Calculated properties

| Compound | System | Theory | Shortest Ga-N bond distance [angstrom] | Longest Ga-N bond distance [angstrom] | Bond length between surface Ga and adsorbate N [angstrom] |
|---|---|---|---|---|---|
| clean GaN(10-10) slab | surface Ga atom (bonded to 3 N, and to N of the adsorbate; level with the adsorbate-free surface's top heavy atom) beside intact adsorbed NH3, at a coverage of 1.01/nm² | r2SCAN+rVV10 | 1.84 | 1.95 | 2.05 |